Simulation summary

Formula & Symmetry & Method & Re ε$_{r}$ at 633 nm wavelength & Dielectric loss factor ε″ at 633 nm wavelength \\
\hline
SrPdBi & #109 & r²SCAN+rVV10 & -2.8 & 13 \\
HoPdSn & P-62m & DFT (r2SCAN) & -1.8 & 18 \\
Ti3ZnGa2 & P4/mmm & DFT (r2SCAN) & 2.4 & 17 \\
K2PtPaO6 & Fm-3m & DFT (r2SCAN) & 3.8 & 0.29 \\
La$_{3}$Ir$_{2}$Pt$_{2}$Si$_{4}$ & #71 & DFT (r2SCAN) & 2.5 & 13 \\
Mg$_{3}$RhAg$_{2}$In$_{3}$ & #189 & DFT (r2SCAN) & -7.1 & 20 \\
Au$_{3}$InGa$_{2}$ & #11 & DFT (r2SCAN) & -17 & 21 \\
Na$_{2}$Sr$_{2}$Zn & #139 & DFT (r2SCAN) & -9.1 & 4.3 \\
Sc8AsP3Se4 & R-3m & DFT (r2SCAN) & 5.5 & 5.4 \\
Ba$_{2}$InGa$_{4}$Al$_{3}$ & #115 & DFT (r2SCAN) & 4.9 & 31 \\
TiCoPdAl & #216 & DFT (r2SCAN) & 9.5 & 21 \\
Mg$_{4}$In$_{3}$ & #139 & DFT (r2SCAN) & -35 & 20 \\